First-principles data

At the VASP (r2SCAN) with the Fermi model level, Si (top layer: 40 nm, P 4.6×10²⁰ cm⁻³, substrate: In 1×10¹⁸ cm⁻³, anneal: 0.0013 s at 1160 °C) shows a R_sh of 138 Ω/sq and an electrically active impurity concentration at the surface of 25.5 10¹⁹ cm⁻³.